compound, case, method, C_Q(⁶⁹Ga) [MHz], N↑ − N↓ in the atom's Voronoi cell [electrons]
GaN, "sulfur at the nitrogen position adjacent to a missing gallium atom, charge 0, spin 1, about C1 symmetry, nucleus: Ga with 4 N at 1.93 to 1.95 Å, 1.93 Å from the atom with the most spin", r2SCAN on HSE06 geometries, 9.27, -0.006